{"compound": "HfWSi4", "space_group": "#65", "method": "MACE-MPA-0 (machine-learned potential)", "lowest optical phonon at the zone centre (negative if imaginary) [cm⁻¹]": 109.3}
{"compound": "ordered W0.5Mo0.5Se1.5Te0.5", "space_group": "#156", "system": "-2.4% uniaxial deformation along [0001]", "method": "PBE+D3(BJ)", "lattice constant a [Å]": 3.337, "lattice constant c [Å]": 12.70, "density [g/cm³]": 8.733, "mean distance to the nearest neighbour [Å]": 2.563, "shortest distance from Mo to its first shell of neighbours [Å]": 2.525, "longest distance from Mo to its first shell of neighbours [Å]": 2.698}
{"compound": "HfMoN2", "space_group": "#174", "system": "+1% uniaxial deformation along [0001]", "method": "PBE", "volume [Å³/atom]": 11.8}
{"compound": "wurtzite GaN", "space_group": "P63mc", "system": "+2% biaxial strain in the (0001) plane, other dimensions held", "method": "PET-MAD-S 1.6 (machine-learned potential)", "lowest optical phonon at the zone centre (negative if imaginary) [cm⁻¹]": 143.2}